DFT results

Compound & Symmetry & Case & Method & Surface energy [J/m²] \\
\hline
Fe7Al & C2/m & (130) surface & r2SCAN & 2.54 \\
(112) NaCo₉Si₄ surface & I4/mcm & - & r2SCAN & 2.00 \\
(103̄) Cd₃In₄Se₉ surface & C2 & - & r²SCAN+rVV10 & 0.57 \\
(201) sulfur surface & Pa3̄ & - & r²SCAN+D4 & 0.15 \\